First-principles data

a-In22.6Si10.4Sn4.1O62.9 was studied in r²SCAN+rVV10 (remark: a learned potential made the glass), where its isochoric specific heat capacity from harmonic phonons at 500 K equals 0.495 J g⁻¹ K⁻¹ and its isochoric specific heat capacity from harmonic phonons at 600 K equals 0.515 J g⁻¹ K⁻¹.
Within r²SCAN+rVV10, a-Hf21Zr12.3O66.7 (remark: a learned potential made the glass) is found to have a specific mass of 7.98 g/cm^3.